At the RPBE + harmonic transition-state theory on rescaled r²SCAN geometries and vibrations level, interstitial nitrogen (N$_{\mathrm{i}}$) diffusion in TiSi$_2$ (space group Cmcm, orthorhombic) (slowest direction, parallel to [010]) (remark: not checked against measurements; an unconverged hop may be higher) shows a log10 of the diffusion coefficient in m²/s at 100 °C of -23.8, a log10 of the diffusion coefficient in m²/s at 400 °C of -15.8, a log10 of the diffusion coefficient in m²/s at 800 °C of -12.0, an Arrhenius activation energy E$_a$ of diffusion at 400 °C of 1.34 eV and a common logarithm of the diffusion frequency factor D₀ in m²/s at 400 °C of -5.7.
According to PBEsol + harmonic transition-state theory on rescaled r²SCAN geometries and vibrations, interstitial carbon (C$_{\mathrm{i}}$) diffusion in HfB$_2$ (space group P6/mmm, hexagonal) (slowest direction, parallel to [001]) (remark: not checked against measurements; most of the impurity would be trapped at vacancies, so a measured diffusivity would be lower) has a log10 of the diffusion coefficient in m²/s at 100 °C of -32.1, a log10 of the diffusion coefficient in m²/s at 400 °C of -20.4, a log10 of the diffusion coefficient in m²/s at 800 °C of -14.9, an Arrhenius activation energy E$_a$ of diffusion at 400 °C of 1.95 eV and a common logarithm of the diffusion frequency factor D₀ in m²/s at 400 °C of -5.8.
At the r²SCAN + harmonic transition-state theory level, interstitial boron (B$_{\mathrm{i}}$) diffusion in MoP (space group P$\bar{6}$m2, hexagonal) (along the slowest direction, in the (001) plane) (remark: not checked against measurements; most of the impurity would be trapped at vacancies, so a measured diffusivity would be lower) shows a log10 of the diffusion coefficient in m²/s at 100 °C of -28.7, a log10 of the diffusion coefficient in m²/s at 400 °C of -18.8, a log10 of the diffusion coefficient in m²/s at 800 °C of -14.3, an Arrhenius activation energy E$_a$ of diffusion at 400 °C of 1.64 eV and a common logarithm of the diffusion frequency factor D₀ in m²/s at 400 °C of -6.6.
At the RPBE + harmonic transition-state theory on rescaled r²SCAN geometries and vibrations level, interstitial chlorine (Cl$_{\mathrm{i}}$) diffusion in Ti (space group P6$_3$/mmc, hexagonal) (slowest direction, parallel to [001]) (remark: not checked against measurements) shows a log10 of the diffusion coefficient in m²/s at 100 °C of -25.3, a log10 of the diffusion coefficient in m²/s at 400 °C of -16.6, a log10 of the diffusion coefficient in m²/s at 800 °C of -12.5, an Arrhenius activation energy E$_a$ of diffusion at 400 °C of 1.45 eV and a common logarithm of the diffusion frequency factor D₀ in m²/s at 400 °C of -5.7.
At the RPBE + harmonic transition-state theory on rescaled r²SCAN geometries and vibrations level, interstitial bromine (Br$_{\mathrm{i}}$) diffusion in RuAl (space group Pm$\bar{3}$m, cubic) (remark: not checked against measurements; the small cell strains the interstitial, raising its energy; the small cell strains the saddle, raising its energy; most of the impurity would be trapped at vacancies, so a measured diffusivity would be lower) shows a log10 of the diffusion coefficient in m²/s at 100 °C of -18.0, a log10 of the diffusion coefficient in m²/s at 400 °C of -12.6, a log10 of the diffusion coefficient in m²/s at 800 °C of -10.2, an Arrhenius activation energy E$_a$ of diffusion at 400 °C of 0.88 eV and a common logarithm of the diffusion frequency factor D₀ in m²/s at 400 °C of -6.0.
At the r²SCAN+rVV10 + harmonic transition-state theory on rescaled r²SCAN geometries and vibrations level, interstitial carbon (C$_{\mathrm{i}}$) diffusion in Re (space group P6$_3$/mmc, hexagonal) (fast-diffusion direction, parallel to the (001) plane) (remark: the same calculation in r2SCAN missed its lab check on diffusivities) shows a log10 of the diffusion coefficient in m²/s at 100 °C of -39.6, a log10 of the diffusion coefficient in m²/s at 400 °C of -24.5, a log10 of the diffusion coefficient in m²/s at 800 °C of -17.5, an Arrhenius activation energy E$_a$ of diffusion at 400 °C of 2.51 eV and a common logarithm of the diffusion frequency factor D₀ in m²/s at 400 °C of -5.7.
According to PBEsol + harmonic transition-state theory on rescaled r²SCAN geometries and vibrations, a single Cl atom inserted into amorphous Mo$_2$C (ensemble average over cells, tunneling effects ignored) (remark: not checked against measurements; a site's energy may be too low, if the glass itself settled; a most stable site has a host atom moved to another place, and a lower one may have been missed; an unconverged hop may be higher; the glass itself settled at a site, which makes this unsure; mostly host atoms move at a saddle, so the prefactor is poor; for H in metallic glasses such barriers are mostly above the measured ones; a learned potential made the glass; may be off by several orders of magnitude) has a log10 of the diffusion coefficient in m²/s at 25 °C of -63.1, a log10 of the diffusion coefficient in m²/s at 100 °C of -51.8 and a log10 of the diffusion coefficient in m²/s at 400 °C of -31.7.
At the RPBE + harmonic transition-state theory on rescaled r²SCAN geometries and vibrations level, interstitial helium (He$_{\mathrm{i}}$) diffusion in Ti$_5$Si$_3$ (space group P6$_3$/mcm, hexagonal) (along the slowest direction, in the (001) plane) (remark: not checked against measurements) shows a log10 of the diffusion coefficient in m²/s at 100 °C of -36.2, a log10 of the diffusion coefficient in m²/s at 400 °C of -22.4, a log10 of the diffusion coefficient in m²/s at 800 °C of -16.0, an Arrhenius activation energy E$_a$ of diffusion at 400 °C of 2.30 eV and a common logarithm of the diffusion frequency factor D₀ in m²/s at 400 °C of -5.2.